First-principles data

crystal & case & method & remark & result \\
\hline
a-InGaZnO$_4$ at a low density of 5.53 g/cm³ & Ga atom (bonded to 4 O; 3.81 Å from the defect) at interstitial H (charge +1; as a hydroxyl; nearest metals Zn at 2.5 Å, Ga at 2.5 Å, Zn at 2.5 Å, Ga at 2.7 Å and Zn at 3.0 Å) & r²SCAN & such values missed their lab check; a learned potential made the glass & NQCC C_Q for Ga-71 -11.9 MHz; EFG tensor asymmetry 0.83 \\
α-cristobalite SiO2(101) with 4.9 single silanols per nm² & N atom (in C12H34HfN4; bonded to 2 C and Hf; one of 2 alike) of reacted Hf(NEtMe)4 (turned into C12H34HfN4 (with H2 from the slab, on O)), coverage 0.61 per nm² & PBEsol ΔSCF on r2SCAN+rVV10 geometries & not checked against measurements; other products may be lower & N 1s CLS (reference: N bound to 2 C and 1 Hf in gas-phase TEMAHf) 1.00 eV \\